Computed values

An S atom (bonded to H and C, and to 2 Rh of the surface) of intact adsorbed BuSH on clean Rh(111) (surface coverage 1.01 nm⁻²) was studied in RPBE ΔSCF on r2SCAN+rVV10 geometries (remark: its lab check passed, but had no case like this; at best metastable, as a reacted form is lower), where its core-level S 2p3/2 binding energy (from the Fermi level, calibrated to one measured line) equals 163.96 eV.
Within r2SCAN, polar o-Hf0.5Zr0.5O2 with 12.5% of the cations replaced by Gd and 3.12% of the O sites left vacant as compensation (ε_biax = -2%, (001) film, one Hf14Zr14Gd4O62 SQS, monodomain, axes: 1 long, 3 along P (P = 0 in fluorite)) (remark: not checked against measurements) is found to have an elastic constant C44 of 76 GPa, an elastic constant C55 of 71 GPa and an elastic constant C66 of 108 GPa.
Within harmonic transition-state theory on optB88-vdW//rev-vdW-DF2, the splitting of surface-bound Si2Cl6 into 2 surface-bound SiCl3 fragments on silicon-terminated TaSi2(10-12) (remark: the same calculation in rev-vdW-DF2 missed its lab check on barriers; a lower path, on which other bonds change too, may exist; DFT didn't follow the whole path) is found to have a log10 of the forward rate constant in s⁻¹ (200 °C) of 5.7, a log10 of the forward rate constant in s⁻¹ (300 °C) of 6.9, a log10 of the forward rate constant in s⁻¹ (400 °C) of 7.8, a log10 of the backward rate constant in s⁻¹ (300 °C, per site at unit coverages) of -3.8 and a log10 of the reaction probability per collision from the gas (300 °C) of -4.7.
Within ωB97M-V, the gas-phase reaction BiI3 + H2O → BiI2(OH) + HI (remark: not checked against measurements; the saddle lies below the separated products; the barrier from the reactants' complex may be much higher) is found to have an activation enthalpy at 298 K (one step, from separated reactants) of 77.0 kJ/mol, a Gibbs energy of activation at 298 K and 1 bar (one step, from separated reactants) of 118 kJ/mol, a Gibbs energy of activation at 500 K and 1 bar (one step, from separated reactants) of 147 kJ/mol, a Gibbs energy of activation at 700 K and 1 bar (one step, from separated reactants) of 175 kJ/mol and an activation entropy at 298 K and 1 bar (one step, from separated reactants) of -137 J/(mol K).
A surface Ga atom (bonded to 3 N, and to C of the adsorbate; 0.2 Å above the adsorbate-free surface's top heavy atom) beside reacted InMe3 (split into CH3In (on Ga and N), CH3 (on N) and CH3 (on Ga)) on pristine GaN (10-10) facet (surface coverage 1.01 nm⁻²) was studied in PBEsol ΔSCF on r2SCAN+rVV10 geometries (remark: its lab check passed, but had no case like this; its calibration, in a metal, may not carry over; other products may be lower), where its core-level Ga 2p3/2 binding energy (from the vacuum level of the adsorbate-free surface, calibrated to one measured line) equals 1120.99 eV.
the reaction Al(CH3CH(CH2)CH3)2(EtCp)* → Al(CH3CH(CH2)CH3)(EtCp)* + CH3CH(CH2)CH3* on Al/Ir-terminated IrAl(110) was studied in r2SCAN+rVV10//rev-vdW-DF2 (remark: the same calculation in rev-vdW-DF2 missed its lab check; only an estimate, as no saddle converged), where its activation barrier from the adsorbed reactant equals 0.56 eV and its energy of the transition state relative to the gas-phase reactant equals -3.40 eV.
Within CCSD(T)//PBE0-D3(BJ), the gas-phase reaction SiH3OCH3 → SiH3O + CH3 (remark: not checked against measurements) is found to have a reaction enthalpy at 298 K of 389.9 kJ/mol.
Within rev-vdW-DF2, the reaction Ru(dmpd)2* + O* → Ru(CH3C(CH)CHC(CH2)CH3)(dmpd)* + OH* on Ru(10-15) (dmpd: 2,4-dimethylpentadienyl) (remark: this method puts whole depositions too far uphill) is found to have a reaction energy (each species adsorbed separately) of -1.11 eV.
Within transition-state theory on HSE06-D3(BJ)//r2SCAN+rVV10, the reaction OH* + Hacac → acac* + H2O (Hacac = acetylacetone (enol)) on wurtzite CoO(0001) with 5.7 bridging OH per nm² (a model of native cobalt oxide) (1.40 nm² surface unit cell, gas-phase pressure of 10 Pa) (remark: r2SCAN+rVV10 missed its lab check on sticking probabilities) is found to have a log10 of the net rate per site in s⁻¹, ignoring competing reactions (150 °C) of 4.4, a log10 of the net rate per site in s⁻¹, ignoring competing reactions (250 °C) of 3.9, a log10 of the net rate per site in s⁻¹, ignoring competing reactions (350 °C) of 3.3 and a log10 of the net rate per site in s⁻¹, ignoring competing reactions (450 °C) of 2.8.
calcium-doped wurtzite ZnO (8.33% of cation sites) ((0001) film, ε_xx = ε_yy = -1%, single SQS cell (Zn44Ca4O48), single ferroelectric domain) was studied in r2SCAN (remark: the same calculation in r2SCAN+rVV10 missed its lab check), where its piezoelectric constant d33,f of a clamped film (along its normal) equals 6.13 pm/V.
the gas-phase reaction MoCp(CO)2(NO) → MoCp(CO)2 + NO was studied in ωB97M(2)//PBE0-D3(BJ) (remark: not checked against measurements; a ground state's spin is unsure), where its bond dissociation enthalpy at 298 K equals 359.4 kJ/mol.
Within harmonic transition-state theory on RPBE//rev-vdW-DF2, the reaction Ta(CH3)3Cl2* + H* → Ta(CH3)2Cl2* + CH4* on Al-terminated Al3Ta(110) (remark: an adsorbed state has a lower form, perhaps behind a barrier; a lower minimum lies just before the saddle) is found to have a log10 of the forward rate constant in s⁻¹ (200 °C, per site at unit coverages) of 1.7, a log10 of the forward rate constant in s⁻¹ (300 °C, per site at unit coverages) of 3.2 and a log10 of the forward rate constant in s⁻¹ (400 °C, per site at unit coverages) of 4.2.